amorphous TiO2 with 4.1 OH/nm², reaction O-[C3H9Si]* + MoO2Cl2 → O-MoOCl2(O[C3H9Si])* at a full inhibitor layer of (dimethylamino)trimethylsilane (bound by SiMe3(NMe2) + H* → SiC3H9* + C2H7N; 3.4 per nm²), less one molecule per cell,, surface cell area 1.46 nm² | r²SCAN+rVV10 (remark: not checked against measurements; one patch of a glass that a learned potential made) | ΔE‡ relative to the separated reactants: 0.71 eV | Ea from the adsorbed state: 1.55 eV | E(adsorbed products) − E(separated reactants): -0.90 eV